| compound | space group | system | theory | volume per atom [Å³/atom] |
|---|---|---|---|---|
| Rh6WV | #123 | - | PET-MAD-S 1.6 (machine-learned potential) | 14 |
| Ti2CAs | R3m | - | DFT (PBEsol) | 13 |
| Ti5TaSb2 | P-4m2 | - | mBEEF | 17 |
| TaNbCuAl3 | R3m | -1% uniaxial strain along [1-100] | DFT (PBEsol) | 15 |
| Al3Pd2Sc | #191 | - | r2SCAN-L | 17 |
| FeW5 | #123 | - | HSE12s | 15 |
| GaAl2As2Sb | P3m1 | - | DFT-LDA | 24 |
| Zn4BeS5 | #119 | -1.2% biaxial strain in the (001) plane | DFT (r2SCAN) | 18 |
| Cd2OS | P3m1 | at 1 GPa | DFT (PBEsol) | 20 |
| Li2Zn3Al | R-3m | - | MACE-MPA-0 (machine-learned potential) | 16 |
| Ag7Ir | #225 | - | DFT (PBEsol) | 16 |
| InGaB2Sb4 | Amm2 | - | AM05 | 24 |